rhombohedral AlB3As4(11-20) [No. 160], 5.2 Å film / SG4 / D(E) averaged from about 0.2 eV below to about 0.2 eV above EF: 0.377 states/eV per atom
orthorhombic molybdenum diphosphide [No. 36], In dopant on a Mo site, 8.33% In / MN15-L / D(E) averaged from about 0.4 eV below to about 0.4 eV above EF: 0.215 states/eV per atom
tetragonal Pt6AuGa [No. 123] / PBEsol / D(E) averaged from about 0.4 eV below to about 0.4 eV above EF: 0.861 states/eV per atom
orthorhombic InAlPAs [No. 25] / PBEsol / calculated energy gap: 1.05 eV
orthorhombic ordered In0.5Ga0.5As [No. 25], S dopant on an As site (next to 3 Ga and 1 In), 1 in 12 / PBEsol (remark: doubtful) / substitutional energy: 0.03 eV
rhombohedral Nb6Cu7(10-11) [No. 166], 12.6 Å film / HISS (remark: doubtful: it includes the strain energy of another functional's geometry) / surface energy γ: 2.24 J m⁻²
Ba8La [I4/mmm], (100) surface, 6.3 Å film / r2SCAN / mean nearest-neighbour distance: 4.152 angstrom / film thickness (nucleus to nucleus): 4.324 angstrom / smallest interatomic separation: 4.075 angstrom
orthorhombic CsCuS [No. 63], Se dopant on a S site, 1 in 12 / r2SCAN+rVV10 / substitutional energy: 0.32 eV
YNiGa2 [Cmcm] / r2SCAN / D(E) averaged from about 0.2 eV below to about 0.2 eV above EF: 0.365 states/eV per atom
NbNi3, (0001) surface slab, about 13 Å thick, with V for the outermost Nb / HSE06 / magnetic moment per atom: 0.10 μB/atom
ScGa2AlO6 [C2/c], F substituting for O (next to 1 Al, 1 Ga and 2 Sc), 8.33% F / r2SCAN / unit-cell parameter a: 9.487 angstrom / unit cell dimension b: 9.027 angstrom / c lattice constant: 5.236 angstrom / mean dopant–neighbour distance over the 4 closest atoms: 2.212 angstrom / relative change in volume per atom: 3.180 %
triclinic K3H2GeNO3 [No. 2] / evGW0@r2SCAN / calculated maximum bandgap in the neighbourhood of the Fermi energy: 5.860 eV / calculated gap between the highest occupied and lowest unoccupied levels: 5.860 eV
cubic MoCr [No. 221] / LDA (remark: doubtful: it includes the strain energy of another functional's geometry) / ΔHf: 0.08 eV per atom
cubic Mo3Zn2N [No. 213] / SevenNet-0+D3(BJ) (machine-learned potential) / Hill shear modulus: 69.54 GPa / E_VRH: 192.8 GPa / c11: 350.9 GPa / c12: 247.3 GPa / c44: 84.67 GPa / Poisson's ratio (Voigt–Reuss–Hill average): 0.386
trigonal Ba3Ti2MnO9 [No. 164] / PBEsol / ΔHf: -2.96 eV per atom
Nb3Te5Se [Cm] / vdW-DF3-opt2 (remark: doubtful: it includes the strain energy of another functional's geometry) / NbSe2–NbTe2 mixing energy (R3m endmembers as reference): 7.162 meV atom⁻¹